Relaxed structures from a DFT study of an ordered monolayer of the thiol C11H22S (R-SH → RS* + ½ H2, R = undec-10-enyl) on bare Co(0001)

They can include metastable forms, forms that only their symmetry keeps from distorting, and reference structures, such as a clean host or a free molecule. Many lattices were held, and may come from another functional. Learned potentials proposed many of the starting structures, and made any amorphous part.

A slab (22 C, 28 Co, 42 H and 2 S atoms, net moment 44.9 μB), relaxed in rev-vdW-DF2 with the first 14 atoms held:
94
Lattice="-8.6217 -2.1333 0 0 -4.2666 0 0 0 42" pbc="T T F"
Co -6.158 -4.978 1
Co -3.695 -4.978 1
Co -7.39 -2.844 1
Co -4.927 -2.844 1
Co -2.463 -2.844 1
Co 0 -2.844 1
Co -1.232 -0.711 1
Co -7.39 -5.689 3.001
Co -6.158 -3.556 3.001
Co -3.695 -3.555 3.001
Co -1.232 -3.555 3.001
Co -4.927 -1.422 3.001
Co -2.463 -1.422 3.001
Co 0 -1.422 3.001
Co -8.621 -4.971 5.036
Co -6.152 -4.985 5.028
Co -3.704 -4.964 5.046
Co -7.384 -2.844 5.031
Co -4.907 -2.835 5.029
Co -2.46 -2.85 5.009
Co -1.216 -0.701 5.035
Co -6.139 -3.553 6.931
Co -2.45 -1.44 6.921
Co -7.363 -5.679 6.971
Co -8.606 -3.536 6.996
Co -3.684 -3.539 7.019
Co -1.258 -3.542 6.991
Co -4.927 -1.421 7.012
S -0.133 -4.26 8.735
S -4.284 -4.646 8.86
H -6.102 -3.067 9.387
H -1.697 -1.544 9.76
C -5.61 -3.892 9.933
H -6.355 -4.689 10.108
C -0.804 -1.025 10.143
H -0.023 -1.775 10.349
H -4.282 -2.573 10.995
H -1.945 -3.744 11.112
C -4.993 -3.389 11.23
C -1.112 -4.428 11.354
H -0.237 -3.793 11.587
H -4.4 -4.201 11.695
H -6.63 -2.072 11.762
C -6.047 -2.892 12.224
H -6.771 -3.706 12.43
H -2.335 -1.64 12.371
C -1.453 -1.006 12.585
H -0.618 -1.706 12.78
H -4.73 -1.582 13.333
C -5.437 -2.41 13.54
H -2.59 -3.79 13.681
C -1.704 -4.435 13.837
H -0.852 -3.744 13.983
H -4.828 -3.226 13.976
H -7.08 -5.398 14.153
C -6.461 -1.948 14.578
H -7.162 -2.778 14.801
H -2.74 -1.692 14.983
C -1.884 -1.002 15.105
H -0.994 -1.649 15.235
H -5.12 -4.893 15.64
C -5.802 -1.469 15.871
H -2.971 -3.792 16.264
H -5.155 -2.278 16.266
C -2.07 -4.429 16.368
H -1.218 -3.729 16.46
H -7.439 -4.5 16.578
C -6.78 -5.303 16.964
H -7.448 -1.884 17.219
H -3.074 -1.637 17.598
C -2.175 -0.993 17.646
H -1.312 -1.685 17.698
H -5.405 -3.965 17.961
C -6.063 -4.816 18.223
H -5.39 -1.346 18.594
C -2.208 -4.416 18.919
H -3.058 -3.709 18.879
H -1.296 -3.792 18.962
H -7.692 -3.609 18.976
C -7.008 -4.395 19.359
H -7.644 -5.248 19.66
H -1.505 -1.753 20.21
H -3.267 -1.53 20.198
C -2.301 -0.986 20.204
H -5.643 -2.982 20.38
C -6.26 -3.876 20.551
C -2.201 -4.425 21.449
H -3.008 -3.7 21.619
C -6.278 -4.429 21.766
H -6.881 -5.318 21.978
H -0.372 -0.94 22.187
C -1.193 -4.495 22.324
H -5.696 -4.013 22.592
H -1.157 -3.854 23.207

A slab (22 C, 28 Co, 42 H and 2 S atoms, net moment 45.3 μB), relaxed in rev-vdW-DF2 with the first 14 atoms held:
94
Lattice="-8.6217 -2.1333 0 0 -4.2666 0 0 0 42" pbc="T T F"
Co -6.158 -4.978 1
Co -3.695 -4.978 1
Co -7.39 -2.844 1
Co -4.927 -2.844 1
Co -2.463 -2.844 1
Co 0 -2.844 1
Co -1.232 -0.711 1
Co -7.39 -5.689 3.001
Co -6.158 -3.556 3.001
Co -3.695 -3.555 3.001
Co -1.232 -3.555 3.001
Co -4.927 -1.422 3.001
Co -2.463 -1.422 3.001
Co 0 -1.422 3.001
Co -8.607 -4.974 5.022
Co -6.149 -4.985 5.026
Co -7.383 -2.845 5.048
Co -4.913 -2.843 5.035
Co -2.461 -2.839 5.034
Co -1.224 -0.712 5.02
Co -3.698 -4.969 5.053
Co -1.227 -3.549 6.943
Co -7.393 -5.656 6.994
Co -6.124 -3.572 6.964
Co -3.639 -3.556 7.026
Co -4.904 -1.448 7.012
Co -2.462 -1.425 6.979
Co -0.062 -1.442 6.99
S -7.422 -2.894 8.614
S -4.083 -4.761 8.856
H -1.958 -1.63 9.496
C -2.917 -1.413 10.001
H -3.432 -2.369 10.182
C -7.715 -3.021 10.435
H -7.953 -4.08 10.636
H -8.616 -2.415 10.627
H -6.192 -1.55 10.866
H -2.075 -4.008 11.079
H -5.674 -3.224 11.106
C -2.727 -4.876 11.283
C -6.525 -2.533 11.25
H -3.704 -4.454 11.592
H -1.202 -1.895 12.155
C -2.163 -1.429 12.448
C -6.896 -2.419 12.732
H -2.853 -2.264 12.664
H -7.743 -5.977 12.831
H -7.276 -3.394 13.098
H -5.328 -5.278 13.228
H -1.241 -4.05 13.509
H -4.934 -2.694 13.618
C -5.756 -1.95 13.634
C -1.961 -0.596 13.715
H -2.915 -4.36 13.97
H -0.541 -1.924 14.671
C -1.487 -1.404 14.923
H -7.039 -5.242 15.069
H -2.221 -2.202 15.135
C -6.215 -1.717 15.074
H -6.653 -2.652 15.477
H -4.652 -4.578 15.59
C -5.113 -5.493 16.012
H -0.48 -4.082 15.992
H -4.304 -1.982 16.062
C -1.279 -0.556 16.179
H -2.195 -4.233 16.376
H -0.064 -2.016 17.223
C -5.625 -5.195 17.42
H -6.425 -4.431 17.361
C -0.939 -1.37 17.428
H -1.774 -2.062 17.648
H -6.105 -1.837 17.836
H -4.041 -3.819 17.966
C -4.546 -4.712 18.387
H -8.383 -6.282 18.47
H -3.763 -1.22 18.492
C -0.654 -0.506 18.658
H -1.491 -4.067 18.813
H -5.886 -3.58 19.636
C -5.117 -4.369 19.769
H -8.286 -4.213 19.803
C -0.45 -1.317 19.945
H -1.39 -1.869 20.149
H -5.642 -5.248 20.189
H -3.523 -2.988 20.437
C -4.083 -3.885 20.739
C -0.122 -0.463 21.133
H -0.822 -3.91 21.338
H -6.966 -3.563 21.789
C -3.81 -4.456 21.916
C -7.69 -2.758 21.94
H -4.35 -1.08 22.253
H -3.046 -4.056 22.586
H -7.52 -2.094 22.791

A slab (22 C, 28 Co, 42 H and 2 S atoms, net moment 45.1 μB), relaxed in rev-vdW-DF2 with the first 14 atoms held:
94
Lattice="-8.6217 -2.1333 0 0 -4.2666 0 0 0 42" pbc="T T F"
Co -6.158 -4.978 1
Co -3.695 -4.978 1
Co -7.39 -2.844 1
Co -4.927 -2.844 1
Co -2.463 -2.844 1
Co 0 -2.844 1
Co -1.232 -0.711 1
Co -7.39 -5.689 3.001
Co -6.158 -3.556 3.001
Co -3.695 -3.555 3.001
Co -1.232 -3.555 3.001
Co -4.927 -1.422 3.001
Co -2.463 -1.422 3.001
Co 0 -1.422 3.001
Co -8.618 -4.969 5.027
Co -6.156 -4.974 5.037
Co -3.697 -4.977 5.046
Co -4.928 -2.847 5.027
Co -2.469 -2.843 5.019
Co -1.228 -0.716 5.014
Co -7.383 -2.841 5.05
Co -1.226 -3.548 6.934
Co -7.413 -5.66 6.99
Co -6.152 -3.565 7.015
Co -3.69 -3.54 6.992
Co -4.932 -1.43 6.988
Co -2.414 -1.449 6.979
Co -0.016 -1.416 6.99
S -3.726 -4.958 8.68
S -7.429 -2.89 8.747
H -0.587 -1.804 10.06
H -5.044 -3.661 10.22
H -7.618 -4.732 10.267
C -4.492 -4.609 10.34
C -8.139 -3.762 10.258
H -5.218 -5.424 10.511
H -2.723 -3.734 11.222
C -3.441 -4.549 11.439
H -2.854 -1.222 11.434
C -7.893 -2.949 11.525
H -6.878 -2.506 11.48
H -8.6 -6.368 11.561
H -7.271 -4.606 12.759
C -4.066 -4.35 12.825
C -7.993 -3.773 12.816
H -4.59 -3.374 12.864
H -0.374 -2.104 12.895
H -4.847 -5.121 12.985
H -2.271 -3.654 13.823
H -6.732 -2.428 13.942
H -2.51 -1.14 13.885
C -3.044 -4.437 13.958
C -7.702 -2.949 14.075
H -8.462 -2.154 14.185
H -6.882 -4.576 15.236
C -3.659 -4.313 15.354
C -7.638 -3.779 15.36
H -4.477 -5.054 15.458
H -8.606 -4.298 15.514
H -4.133 -3.318 15.467
H -2.166 -1.257 16.34
H -1.822 -3.789 16.377
H -6.338 -2.433 16.444
C -2.641 -4.531 16.473
C -7.301 -2.957 16.606
H -8.059 -2.163 16.738
H -6.452 -4.58 17.761
C -3.235 -4.446 17.879
C -7.21 -3.785 17.889
H -4.071 -5.168 17.969
H -3.68 -3.443 18.036
H -8.173 -4.307 18.055
H -1.773 -1.466 18.83
H -1.361 -4.012 18.87
C -2.205 -4.723 18.974
H -5.891 -2.461 18.99
C -6.872 -2.958 19.131
H -7.613 -2.146 19.242
H -6.099 -4.599 20.34
C -2.779 -4.613 20.393
C -6.84 -3.785 20.425
H -7.833 -4.266 20.543
H -3.244 -3.612 20.501
H -3.589 -1.087 20.535
H -0.88 -4.098 21.384
C -1.73 -0.524 21.448
C -6.553 -2.97 21.651
H -7.207 -2.105 21.821
H -4.908 -4.077 22.419
C -1.757 -1.432 22.427
C -5.581 -3.221 22.534
H -2.59 -2.133 22.536
H -0.95 -1.507 23.16
H -5.435 -2.59 23.414

A slab (11 C, 16 Co, 21 H and 1 S atoms, net moment 26.2 μB), relaxed in rev-vdW-DF2 with the first 8 atoms held:
49
Lattice="2.4633 4.2666 0 -4.9267 0 0 0 0 42" pbc="T T F"
Co -2.463 1.422 1
Co 0 1.422 1
Co -1.232 3.555 1
Co 1.232 3.555 1
Co -3.695 0.711 3.001
Co -1.232 0.711 3.001
Co -2.463 2.844 3.001
Co 0 2.844 3.001
Co -2.454 1.413 5.033
Co 0.002 1.421 5.046
Co -1.221 3.552 5.032
Co 1.231 3.555 5.018
Co -2.456 2.839 6.932
Co -3.677 0.7 6.975
Co -1.241 0.685 7.008
Co 0.009 2.875 7.006
S -0.175 1.54 8.734
H -2.27 2.096 9.835
C -1.234 2.005 10.202
H -0.896 4.13 10.195
H -1.174 1.135 10.877
C -0.742 3.274 10.877
H 0.349 3.201 11.051
H -2.557 3.503 12.043
C -1.462 3.507 12.21
H -3.781 1.399 12.257
C -3.53 0.539 12.908
H -1.26 2.654 12.887
H -2.43 0.567 13.034
H -0.373 0.663 14.15
C -4.199 0.71 14.272
H 0.82 2.872 14.356
H -1.47 4.116 14.917
C 1.099 2.007 14.988
H -2.726 2.058 15.099
H -0.657 2.108 16.251
C 0.445 2.142 16.363
H -1.906 0.037 16.515
H 0.708 1.262 16.982
C 0.837 3.414 17.112
H 1.938 3.453 17.218
H -0.906 3.497 18.388
C 0.197 3.5 18.506
H -2.126 1.42 18.816
H 0.453 2.595 19.085
C -1.856 0.455 19.268
C -1.183 0.446 20.422
H -0.899 1.37 20.931
H 1.569 3.773 20.903

A slab (11 C, 16 Co, 21 H and 1 S atoms, net moment 26 μB), relaxed in rev-vdW-DF2 with the first 8 atoms held:
49
Lattice="-4.9267 0 0 0 -4.2666 0 0 0 42" pbc="T T F"
Co -2.463 -2.844 1
Co 0 -2.844 1
Co -3.695 -0.711 1
Co -1.232 -0.711 1
Co -3.695 -3.555 3.001
Co -1.232 -3.555 3.001
Co -2.463 -1.422 3.001
Co 0 -1.422 3.001
Co -2.462 -2.853 5.01
Co -3.696 -0.704 5.036
Co -1.226 -0.705 5.033
Co -4.925 -2.847 5.051
Co -2.462 -1.412 6.938
Co -3.656 -3.558 7.006
Co -1.271 -3.567 7.004
Co -4.925 -1.403 6.977
S -0.01 -3.03 8.706
H -1.788 -0.883 9.97
H -4.242 -0.688 9.991
C -4.867 -4.083 10.238
C -1.318 -0.224 10.726
H -1.964 -3.599 10.811
H -4.343 -3.462 10.983
H -3.059 -2.058 11.977
H -0.56 -1.82 11.978
C -1.214 -0.934 12.078
C -2.553 -1.36 12.672
H -3.219 -0.482 12.757
H -0.703 -0.265 12.798
H -4.209 -3.2 14.042
H -1.718 -2.884 13.959
C -2.396 -2.014 14.043
C -3.707 -2.454 14.689
H -1.885 -1.301 14.72
H -4.398 -1.593 14.751
H -2.805 -3.901 16.022
C -3.501 -3.043 16.083
H -0.354 -0.011 16.177
H -2.993 -2.291 16.72
C -4.788 -3.486 16.775
H -0.575 -2.643 16.813
H -3.797 -0.56 18.139
C -4.53 -3.999 18.199
H -1.359 -1.06 18.437
H -4.047 -3.203 18.794
C -0.838 -0.209 18.899
C -1.331 -3.946 20.023
H -0.842 -3.1 20.514
H -2.239 -0.068 20.49

A slab (11 C, 16 Co, 21 H and 1 S atoms, net moment 26.2 μB), relaxed in rev-vdW-DF2 with the first 8 atoms held:
49
Lattice="2.4633 4.2666 0 -4.9267 0 0 0 0 42" pbc="T T F"
Co -2.463 1.422 1
Co 0 1.422 1
Co -1.232 3.555 1
Co 1.232 3.555 1
Co -3.695 0.711 3.001
Co -1.232 0.711 3.001
Co -2.463 2.844 3.001
Co 0 2.844 3.001
Co -2.462 1.423 5.019
Co -0.01 1.418 5.034
Co -1.242 3.548 5.036
Co 1.232 3.557 5.047
Co -3.703 0.707 6.935
Co -1.241 0.748 7.012
Co -2.452 2.82 7.012
Co -0.012 2.84 6.972
S 1.418 3.68 8.742
H -1.396 4.171 9.856
C -2.435 4.085 10.218
H -0.273 1.947 10.28
C -0.436 1.074 10.937
H -2.514 3.193 10.863
H -1.526 1.014 11.121
H -3.533 1.242 12.092
C 0.301 1.26 12.269
H 0.193 3.42 12.359
H 0.09 0.396 12.929
C -0.067 2.553 12.996
H -1.165 2.597 13.133
H -3.215 2.64 14.233
C 0.612 2.69 14.36
H -1.933 0.586 14.504
H 0.345 1.817 14.987
C 0.243 3.97 15.108
H -0.859 4.021 15.213
H 1.986 4.059 16.398
C 0.882 4.059 16.495
H -1.77 1.943 16.775
H 0.632 3.144 17.065
C -2.027 1.007 17.307
H -3.131 0.993 17.39
C -1.426 1.026 18.72
H -0.331 1.172 18.677
H -1.58 0.021 19.158
H -3.155 2.043 19.621
C -2.056 2.041 19.622
C -1.414 2.902 20.416
H -0.322 2.924 20.471
H -1.951 3.603 21.059

A slab (11 C, 20 Co, 21 H and 1 S atoms, net moment 32.2 μB), relaxed in rev-vdW-DF2 with the first 10 atoms held:
53
Lattice="-6.1583 -2.1333 0 0 -4.2666 0 0 0 42" pbc="T T F"
Co -3.695 -4.978 1
Co -4.927 -2.844 1
Co -2.463 -2.844 1
Co 0 -2.844 1
Co -1.232 -0.711 1
Co -4.927 -5.689 3.001
Co -3.695 -3.555 3.001
Co -1.232 -3.555 3.001
Co -2.463 -1.422 3.001
Co 0 -1.422 3.001
Co -6.152 -4.975 5.018
Co -4.922 -2.833 5.031
Co -2.465 -2.833 5.037
Co -1.236 -0.709 5.024
Co -3.69 -4.973 5.059
Co -1.206 -3.551 6.947
Co -0.019 -1.415 6.947
Co -4.969 -5.692 6.994
Co -3.702 -3.528 6.992
Co -2.412 -1.441 7.019
S -3.702 -5.128 8.683
H -5.762 -2.903 9.736
H -6.126 -5.534 10.297
H -3.361 -2.645 10.267
C -4.02 -1.76 10.287
C -5.477 -2.142 10.488
H -3.673 -5.333 11.07
H -1.231 -1.831 11.484
H -1.679 -4.438 11.901
C -5.708 -2.668 11.906
H -5.015 -3.509 12.11
C -0.983 -0.993 12.164
H -5.445 -6.144 12.635
H -2.862 -2.77 13.275
H -3.349 -5.37 13.618
C -1.21 -1.411 13.616
H -0.49 -2.211 13.883
C -2.628 -1.893 13.911
H -0.971 -0.559 14.282
H -4.503 -3.611 15.069
C -2.848 -2.25 15.38
H -4.991 -1.938 15.363
H -2.132 -3.042 15.68
C -4.271 -2.717 15.679
H -2.606 -1.371 16.006
H -0.014 -2.325 16.876
C -4.501 -3.042 17.162
C -5.885 -3.552 17.427
H -3.759 -3.806 17.47
H -4.306 -2.146 17.78
C -0.616 -0.851 18.246
H -1.613 -1.276 18.389
H -0.376 -4.214 18.815

A slab (11 C, 20 Co, 21 H and 1 S atoms, net moment 32.3 μB), relaxed in rev-vdW-DF2 with the first 10 atoms held:
53
Lattice="-6.1583 -2.1333 0 0 -4.2666 0 0 0 42" pbc="T T F"
Co -3.695 -4.978 1
Co -4.927 -2.844 1
Co -2.463 -2.844 1
Co 0 -2.844 1
Co -1.232 -0.711 1
Co -4.927 -5.689 3.001
Co -3.695 -3.555 3.001
Co -1.232 -3.555 3.001
Co -2.463 -1.422 3.001
Co 0 -1.422 3.001
Co -3.69 -4.967 5.042
Co -4.92 -2.841 5.017
Co -2.463 -2.837 5.044
Co -0.008 -2.841 5.024
Co -1.236 -0.702 5.041
Co -4.926 -5.695 6.948
Co -6.157 -3.559 6.947
Co -3.75 -3.545 7.006
Co -1.18 -3.544 7.008
Co -2.462 -1.406 7.001
S -2.511 -4.206 8.689
H -4.503 -2.092 9.733
H -4.958 -4.714 10.208
C -2.833 -5.107 10.289
H -2.131 -1.692 10.307
C -4.276 -5.55 10.455
H -2.544 -4.387 11.073
H -6.156 -3.119 11.497
H -0.503 -3.594 11.852
C -4.522 -1.753 11.892
H -3.803 -2.557 12.149
C -5.942 -2.25 12.149
H -4.301 -5.186 12.587
H -1.642 -1.884 13.299
H -2.156 -4.487 13.611
C -0.011 -0.493 13.614
H -5.436 -3.403 13.909
C -1.421 -0.992 13.918
H -5.949 -6.015 14.253
H -3.275 -2.712 15.104
H -3.782 -5.309 15.387
C -1.634 -1.328 15.393
H -0.906 -2.104 15.704
C -3.049 -1.809 15.705
H -1.401 -4.702 16.006
H -4.922 -3.563 16.925
C -3.265 -2.126 17.193
H -2.509 -2.877 17.5
C -4.638 -2.655 17.475
H -3.077 -1.223 17.802
C -5.523 -2.104 18.311
H -0.352 -0.41 18.466
H -5.286 -5.466 18.879

A slab (11 C, 20 Co, 21 H and 1 S atoms, net moment 32.3 μB), relaxed in rev-vdW-DF2 with the first 10 atoms held:
53
Lattice="-6.1583 -2.1333 0 0 -4.2666 0 0 0 42" pbc="T T F"
Co -3.695 -4.978 1
Co -4.927 -2.844 1
Co -2.463 -2.844 1
Co 0 -2.844 1
Co -1.232 -0.711 1
Co -4.927 -5.689 3.001
Co -3.695 -3.555 3.001
Co -1.232 -3.555 3.001
Co -2.463 -1.422 3.001
Co 0 -1.422 3.001
Co -3.701 -4.979 5.029
Co -4.928 -2.842 5.036
Co -2.454 -2.845 5.018
Co -0.001 -2.839 5.039
Co -1.223 -0.702 5.045
Co -3.688 -3.557 6.942
Co -2.46 -1.432 6.946
Co -4.893 -5.677 6.983
Co -6.145 -3.549 6.999
Co -1.266 -3.547 7.005
S -0.167 -4.319 8.74
H -3.056 -5.31 9.443
H -0.848 -1.978 10.033
H -2.646 -3.736 10.131
C -1.023 -0.898 10.168
C -2.498 -4.824 10.272
H -5.146 -5.31 11.02
H -0.471 -0.555 11.058
C -3.072 -5.257 11.622
H -4.621 -3.756 11.669
H -2.973 -2.086 11.739
C -4.529 -4.85 11.815
H -2.465 -4.813 12.435
H -1.006 -3.151 12.702
C -5.055 -5.23 13.198
H -4.955 -2.058 13.342
H -0.444 -1.591 13.3
C -0.342 -2.682 13.454
H -4.408 -4.774 13.972
H -2.936 -3.129 14.414
C -0.819 -3.041 14.86
H -0.71 -4.132 15.019
H -2.383 -1.547 14.966
C -2.262 -2.633 15.139
H -0.151 -2.567 15.604
H -4.871 -3.041 16.127
C -2.712 -2.975 16.566
H -2.581 -4.065 16.72
C -4.14 -2.609 16.825
H -2.055 -2.47 17.299
C -4.574 -1.809 17.801
H -5.634 -5.842 17.925
H -3.884 -1.353 18.517
